Compound  Space group  System  Method  Remark  Formation energy [eV per atom]  expt.
CdSiCl6  R3  2D sheet, 1 ML  rev-vdW-DF2  -  -1.13  -
ordered PtS0.5SeTe0.5  Cm  -  DFT-PBEsol  -  -0.39  -
NaLiS2  C2/m  -  DFT-PBEsol  -  -0.87  -
Li3Sc  Immm  -  DFT-PBEsol  -  0.19  -
SnSSe  Cm  2D sheet, 1 ML  PBEsol+D3(BJ)  -  -0.36  -
Si6Sn5Ge  P31m  -  DFT-PBE  doubtful: it includes the strain energy of another functional's geometry  0.15  -
MgAgN  Pnma  -  DFT-PBEsol  -  -0.05  -
Bi2Sb2SeTe5  Pm  -  PBE+D3(BJ)  -  -0.19  -
B1 LiF  -  -  SevenNet-0+D3(BJ) (machine-learned potential)  -  -3.00  formation enthalpy = -146 kcal/mol (rock salt)
ordered CdS0.2Se0.4Te0.4  R3m  -  PET-OMAD-S+D3(BJ) (machine-learned potential)  -  -0.41  -
Sn5Si3  P-43m  -  PET-OMAD-S (machine-learned potential)  -  0.13  -
wurtzite AlN  -  -  DFT-PBEsol  doubtful: it includes the strain energy of another functional's geometry  -1.45  formation enthalpy = -318 kJ/mol (hexagonal, 298 K)
HfCoNiSi2  I-4m2  -  DFT-PBE  doubtful: it includes the strain energy of another functional's geometry  -0.71  -
ordered Cd0.2Zn0.8S  R3m  -  DFT-PBE  doubtful: it includes the strain energy of another functional's geometry  -0.76  -
C54 TiGe2  -  -  DFT (LDA)  doubtful: it includes the strain energy of another functional's geometry  -0.52  -
PtNi7  C2/m  -  DFT-r2SCAN  doubtful: it includes the strain energy of another functional's geometry  -0.03  -
Cs2RbGa9  I-4m2  -  DFT-PBEsol  doubtful: it includes the strain energy of another functional's geometry  -0.23  -
TiVWMoS8  Pmm2  -  PET-MAD-S 1.6 (machine-learned potential)  doubtful: it includes the strain energy of another functional's geometry  -1.05  -
Ti3VCN  Imm2  -  PET-OMAD-S (machine-learned potential)  -  -1.01  -
Sn3PtSe8  C2/m  -  rev-vdW-DF2  -  -0.37  -
ordered Cd0.25Zn0.75O  P3m1  -  DFT-PBE  -  -1.28  -
ordered Mg0.5Zn0.5SnO3  R3  -  MACE-MPA-0 (machine-learned potential)  -  -1.95  -
Ge3C  P63mc  -  DFT-PBEsol  -  0.56  -
MoNi4  I4/m  -  MACE-MPA-0 (machine-learned potential)  -  -0.08  -